Q: What does G0W0@ωB97X-D3(BJ)//ωB97X-D3(BJ) give for gaseous InEt2 (name: diethylindium) (remark: not checked against measurements)?
A: The binding energy of occupied level 7 (counted from the highest, with levels of like energy grouped) is 12.8 eV, the binding energy of occupied level 8 (counted from the highest, with levels of like energy grouped) is 14.3 eV, the binding energy of occupied level 9 (counted from the highest, with levels of like energy grouped) is 14.5 eV, the binding energy of occupied level 10 (counted from the highest, with levels of like energy grouped) is 14.9 eV, the binding energy of occupied level 11 (counted from the highest, with levels of like energy grouped) is 19.7 eV and the binding energy of occupied level 12 (counted from the highest, with levels of like energy grouped) is 23.3 eV.

Task: estimate the HSE06 ΔSCF result for an As atom (bonded to 1 H at 1.51 Å, 1 As at 2.44 Å, 1 Ga at 2.50 Å and 1 In at 2.71 Å; bonded to the added H; 1.4 Å into the In0.5Ga0.5As from the interface) at a regular As-As bond with added 2 H (charge +2; 1.1 Å into the In0.5Ga0.5As from the interface) in a stack of Al<sub>2</sub>O<sub>3</sub>-covered, arsenic-terminated In<sub>0.5</sub>Ga<sub>0.5</sub>As(001) (remark: atoms' shifts narrowly missed their lab check; one small model of the interface; the alloy is an ordered stand-in; atoms move off their sites).
Answer: core-level As 3d binding-energy shift (relative to the mean line inside the In0.5Ga0.5As without the defect) 1.73 eV